formula  space group  system  functional  total spin magnetic moment of the cell [Bohr magnetons]  maximum local spin moment [Bohr magnetons]
ordered Cd0.5Zn0.5Al2O4  F-43m  neutral missing Al atom, periodic cell with 28 atoms  r²SCAN  3  0.478